DFT results

At the PBEsol level, CaO2 [C2/c] (+3% uniaxial strain along [010], other dimensions held) shows a calculated smallest direct gap of 3.118 eV.
According to HSE06, ScKTe2 [P-3m1] (on the lattice of ScAgTe2) has a calculated smallest direct gap of 1.808 eV.